Calculated properties

With DFT (PBE), we obtain for the Ni3Sn2(001) surface [Pnma, #62] (film thickness 16.4 Å) a density of states within about 0.2 eV of the Fermi level of 0.686 states/eV per atom.
Calculations on the Au2SnTe3(100) surface [Imm2, #44] (film thickness 9.1 Å) with DFT (PBEsol) yield a density of states within about 0.2 eV of the Fermi level of 0.566 states/eV per atom.
Calculations on the (110) surface of Ru2CoPtAl4 [P4/mmm] (4.2 Å film) with r2SCAN meta-GGA yield a density of states within about 0.2 eV of the Fermi level of 0.631 states/eV per atom, a spin polarisation near the Fermi level of 6.14 % and a largest spin moment on one atom of 1.500 μB.
Calculations on IrMoO5 [Amm2, #38] with DFT (PBE) yield a density of states within about 0.2 eV of the Fermi level of 0.278 states/eV per atom.
With DFT (PBE), we obtain for the Fe2CoNi(110) surface [P4/mmm, #123] (film thickness 3.4 Å) a density of states within about 0.2 eV of the Fermi level of 1.251 states/eV per atom, a spin polarisation near the Fermi level of -66.03 % and a largest spin moment on one atom of 2.818 μB.
With DFT (PBEsol), we obtain for the IrRhPd2(010) surface [C2/m, #12] (film thickness 8.1 Å) a density of states within about 0.2 eV of the Fermi level of 1.615 states/eV per atom.
With DFT (PBEsol), we obtain for the TiTaRu2(110) surface [Fm-3m, #225] (film thickness 8.8 Å) (remark: doubtful) a density of states within about 0.2 eV of the Fermi level of 0.685 states/eV per atom.
With DFT (PBEsol), we obtain for TiVCN [P4/mmm, #123] a density of states within about 0.2 eV of the Fermi level of 0.504 states/eV per atom and a mean Fermi velocity of 4.930 10⁵ m/s.
With DFT (PBE), we obtain for the TiMoCoAu(110) surface [P4mm, #99] (film thickness 6.7 Å) a density of states within about 0.2 eV of the Fermi level of 1.310 states/eV per atom.
With DFT-LDA, we obtain for a (110) film of Au2Al (about 9 Å thick) (remark: doubtful) a density of states within about 0.2 eV of the Fermi level of 0.253 states/eV per atom.
With r2SCAN meta-GGA, we obtain for the ZrNb3C2N2(11-20) surface [P3m1, #156] (film thickness 6.1 Å) a density of states within about 0.2 eV of the Fermi level of 0.450 states/eV per atom.
Calculations on the ZrTa3C4(010) surface [P2_1/m, #11] (film thickness 6.4 Å) with r2SCAN meta-GGA yield a density of states within about 0.2 eV of the Fermi level of 0.416 states/eV per atom.
With r2SCAN meta-GGA, we obtain for the FeB-type zirconium monosilicide(001) surface (film thickness 7.9 Å) a density of states within about 0.2 eV of the Fermi level of 0.833 states/eV per atom.
Calculations on the (010) surface of C54 TiSi2 [Fddd] (10.2 Å film) with DFT (PBEsol) yield a density of states within about 0.2 eV of the Fermi level of 0.525 states/eV per atom.
With DFT (PBE), we obtain for the (110) surface of TiNbSi4 [F222] (8.3 Å film) a density of states within about 0.2 eV of the Fermi level of 0.464 states/eV per atom.
Calculations on the L12 HfRh3(111) surface (film thickness 4.5 Å) with DFT (PBE) yield a density of states within about 0.2 eV of the Fermi level of 1.221 states/eV per atom.